compound & system & method & remark & result \\
\hline
amorphous HfO2 surface with an OH density of 6.7 nm⁻² & reaction [C4H9S]* + LaCp3 → C5H5* + [C4H9S]La(C5H5)2* (LaCp3 = tris(cyclopentadienyl)lanthanum) at a full inhibitor layer of butanethiol (bound by BuSH + OH* → C4H9S* + H2O; 3.3 per nm²), cell footprint 1.19 nm² & HSE06-D3(BJ)//r2SCAN+rVV10 & not checked against measurements; in the adsorbed product the ligand only bridges to the surface; one patch of a glass that a learned potential made & ΔE_rxn (separated reactants → adsorbed products) -0.52 eV \\
amorphous Si3N4 with 4.3 F and 4.3 NH per nm² & reaction N-H* + Hf(MeCp)2Me(OMe) → N-Hf(MeCp)2Me* + MeOH (Hf(MeCp)2Me(OMe) = methoxo(methyl)bis(methylcyclopentadienyl)hafnium), 1.16 nm² cell, gas at 10 Pa & transition-state theory on ωB97M-V//r2SCAN+rVV10 & not checked against measurements; its edge-sharing tetrahedra may be unusually reactive; one patch of a glass that a learned potential made; the slab has a lower form; with estimated vibrations & Arrhenius activation energy for desorption of the gaseous product at 250 °C 0.54 eV; decadic logarithm of the rate constant for release of the gaseous product from the surface in s⁻¹ at 250 °C 11.0 \\
OH-terminated wz-CoO(0001), 5.7 bridge-bonded OH per nm², a model for cobalt's native oxide & reaction O-H* + HfCl4 → O-HfCl3* + HCl at a full inhibitor layer of (dimethylamino)trimethylsilane (bound by SiMe3(NMe2) + H* → SiC3H9* + C2H7N; 2.8 per nm²), less one molecule per cell,, 1.40 nm² surface unit cell, gas-phase pressure of 10 Pa & transition-state theory on optB88-vdW//r2SCAN+rVV10 & not checked against measurements; from a constrained structure, not a true saddle; the products lie above the transition state; this method nearly closes the oxide's gap; with estimated vibrations & lg(r_net / s⁻¹) per site, competing pathways excluded, T = 150 °C -0.3; lg(r_net / s⁻¹) per site, competing pathways excluded, T = 250 °C 2.7; lg(r_net / s⁻¹) per site, competing pathways excluded, T = 350 °C 4.0 \\
bare W(110) & reaction Ru(acac)3 → Ru(acac)2* + acac* (Ru(acac)3 = tris(acetylacetonato)ruthenium), 1.48 nm² cell & r2SCAN+rVV10 & not checked against measurements; a structure isn't fully relaxed & ΔE_rxn (separated reactants → adsorbed products) -7.28 eV \\
bare Ru(0001) & reaction [C6H6N]* + Hf(MeCp)2Me2 → Me* + [C6H6N]Hf(MeCp)2Me* (Hf(MeCp)2Me2 = dimethylbis(methylcyclopentadienyl)hafnium) at a full inhibitor layer of aniline (bound by aniline → C6H6N* + ½ H2; 1.9 per nm²), 1.57 nm² cell & r2SCAN+rVV10 & not checked against measurements & ΔE_rxn (separated reactants → adsorbed products) -1.61 eV \\
bare TiN(100) slab & reaction RuCpEt(CO)2 → Ru(C5H5)(CO)2* + Et* (RuCpEt(CO)2 = dicarbonyl(cyclopentadienyl)(ethyl)ruthenium) at a full inhibitor layer of aniline (bound by aniline → C6H6N* + ½ H2; 4.5 per nm²), less one molecule per cell,, 1.78 nm² surface unit cell, gas-phase pressure of 10 Pa & transition-state theory on r2SCAN+rVV10 & not checked against measurements; with estimated vibrations & Arrhenius E_a of the reaction from the adsorbed state at 250 °C 1.48 eV; log10 of the pre-exponential factor for the reaction from the adsorbed state in s⁻¹ at 250 °C 14.8; log10(k/s⁻¹) from the adsorbed state at 250 °C 0.6; log k_b (base 10, backward reaction, s⁻¹) at 250 °C 9.5; log10(r_fwd / s⁻¹) per site at 250 °C, reverse reaction neglected -5.5 \\
amorphous SiO2 with a methylated surface, used as a model of SiOCH, having 2.8 Si-CH3 and 1.4 OH per square nanometer & reaction C2H3O2* + HCl → AcOH + Cl* at a full inhibitor layer of acetic acid (bound by AcOH + OH* → C2H3O2* + H2O; 0.7 per nm²), cell footprint 1.45 nm² & ωB97M-V//r2SCAN+rVV10 & r2SCAN+rVV10 missed its lab check on layers' densities and losses; one patch of a glass that a learned potential made; the slab may have a lower form & ΔE_rxn (separated reactants → adsorbed products) -0.29 eV; reaction energy including product desorption, relative to the separated reactants 0.13 eV; E_des of the gaseous product 0.42 eV \\
Si0.5Ge0.5(100) with Si–Ge dimers each carrying OH on the Si and H on the Ge, the OH alternating sides along the row & reaction O-H* + RuO4 → O-RuO3(OH)*, cell footprint 1.22 nm² & r2SCAN+rVV10 & one random arrangement of the alloy & length of the new H-O bond in the product 0.97 Å; length of the new Ru-O bond in the product 2.10 Å \\
clean molybdenum (110) surface & reaction Mo(CO)6 → Mo(CO)6* (between the inhibitors) at a full inhibitor layer of iodoethane (bound by EtI → C2H5* + I*; 2.6 per nm²), cell footprint 1.54 nm² & r2SCAN+rVV10 & not checked against measurements; the inhibitors move aside, over an unknown barrier; the top is only an upper limit; the top may be a constrained point on the way into the layer & transition-state level, with the zero of energy at the separated reactants -0.33 eV; energy barrier with respect to the adsorbed state 0.23 eV \\
amorphous Si2N2O with 1.7 NH2, 3.4 OH and 3.4 NH per nm² & reaction O-H* + Mo(PhEt)2 → O-Mo(PhEt)(PhEt·H)* (Mo(PhEt)2 = bis(ethylbenzene)molybdenum), 1.18 nm² cell, gas at 10 Pa & transition-state theory on HSE06-D3(BJ)//r2SCAN+rVV10 & r2SCAN+rVV10 missed its lab check on sticking probabilities; a higher saddle may lie on the way; a lower path may exist; an unconfirmed saddle; from a constrained structure, not a true saddle; its edge-sharing tetrahedra may be unusually reactive; one patch of a glass that a learned potential made; the product can fall back, so it assumes a further step that takes 1 s; the slab has a lower form & lg(r_net / s⁻¹) per site, competing pathways excluded, T = 150 °C -15.4; lg(r_net / s⁻¹) per site, competing pathways excluded, T = 250 °C -15.3; lg(r_net / s⁻¹) per site, competing pathways excluded, T = 350 °C -15.2; lg(r_net / s⁻¹) per site, competing pathways excluded, T = 450 °C -15.2 \\
F-terminated amorphous Al2O3 (7.2 F nm⁻²) & reaction HfCl4 → HfCl3* + Cl* at a full inhibitor layer of aniline (bound by aniline → aniline*; 0.9 per nm²), cell footprint 1.11 nm² & rev-vdW-DF2//r2SCAN+rVV10 & not checked against measurements; one patch of a glass that a learned potential made; the slab has a lower form & transition-state level, with the zero of energy at the separated reactants -0.87 eV; energy barrier with respect to the adsorbed state 0.23 eV; inhibitor-induced shift in transition-state energy (inhibited minus uninhibited surface, each at its best site) 0.08 eV \\
hexagonal La2O3(0001) surface with a hydroxyl density of 10.0 OH/nm² & reaction C6H6N* + H* → aniline at a full inhibitor layer of aniline (bound by aniline + OH* → C6H6N* + H2O; 3.3 per nm²), cell footprint 1.20 nm² & transition-state theory on optB88-vdW//r2SCAN+rVV10 & r2SCAN+rVV10 missed its lab check on layers' densities and losses; the slab has a lower form; the surface has many forms, and lower ones may exist & Arrhenius activation energy of the forward reaction at 250 °C 0.62 eV; log10(k_f/s⁻¹) at 250 °C 7.3; log k_b (base 10, backward reaction, s⁻¹) at 250 °C 11.1 \\
bare TiC(100) & reaction Hf(NEtMe)4 → C12H31HfN4* + H* (by C-H scission; Hf(NEtMe)4 = tetrakis(ethylmethylamido)hafnium), 1.21 nm² cell & rev-vdW-DF2//r2SCAN+rVV10 & r2SCAN+rVV10 missed its lab check on barriers; crowded by its periodic images & energy barrier with respect to the adsorbed state 1.09 eV; transition-state level, with the zero of energy at the separated reactants -1.02 eV \\
m-ZrO2(-111) hydroxylated with 4.5 bridging OH nm⁻² & reaction Zr(NMe2)4 → Zr(NMe2)3* + NMe2* (Zr(NMe2)4 = tetrakis(dimethylamido)zirconium) at a full inhibitor layer of aniline (bound by aniline + OH* → C6H6N* + H2O; 2.3 per nm²), less one molecule per cell,, 1.33 nm² surface unit cell, gas-phase pressure of 10 Pa & transition-state theory on r2SCAN+rVV10 & not checked against measurements; with estimated vibrations & log10 of the pre-exponential factor for the reaction from the adsorbed state in s⁻¹ at 250 °C 13.1; log10(k/s⁻¹) from the adsorbed state at 250 °C 7.4 \\
clean copper (111) surface & (1-ethyl-1,4-cyclohexadiene)(ethylbenzene)ruthenium adsorbed on a full inhibitor layer of acetic acid (bound by AcOH → C2H3O2* + ½ H2; 6.7 per nm²), cell footprint 1.48 nm² & transition-state theory on optB88-vdW//r2SCAN+rVV10 & not checked against measurements; with estimated vibrations & log10 of the rate coefficient for molecular desorption in s⁻¹ at 150 °C 11.1; log10 of the rate coefficient for molecular desorption in s⁻¹ at 250 °C 12.7 \\
clean cobalt (0001) surface & reaction C4H7O* + H2O → butanal + OH* at a full inhibitor layer of butanal (bound by butanal → C4H7O* + ½ H2; 6.1 per nm²), 1.47 nm² surface unit cell, gas-phase pressure of 10 Pa & transition-state theory on rev-vdW-DF2//r2SCAN+rVV10 & r2SCAN+rVV10 missed its lab check on layers' densities and losses; a higher saddle may lie on the way; other bonds change too & lg(r_net / s⁻¹) per site, competing pathways excluded, T = 150 °C -14.3; lg(r_net / s⁻¹) per site, competing pathways excluded, T = 250 °C -11.5; lg(r_net / s⁻¹) per site, competing pathways excluded, T = 350 °C -9.6; lg(r_net / s⁻¹) per site, competing pathways excluded, T = 450 °C -8.1 \\
bare Pt(111) & reaction Ru(tmm)(CO)3 → Ru(tmm)(CO)3* (between the inhibitors; Ru(tmm)(CO)3 = tricarbonyl(trimethylenemethane)ruthenium) at a full inhibitor layer of pyridine (bound by pyridine → C5H4N* + ½ H2; 4.2 per nm²), less one molecule per cell,, 1.67 nm² cell & rev-vdW-DF2//r2SCAN+rVV10 & not checked against measurements; the inhibitors move aside, over an unknown barrier & ΔE_rxn (separated reactants → adsorbed products) -1.46 eV \\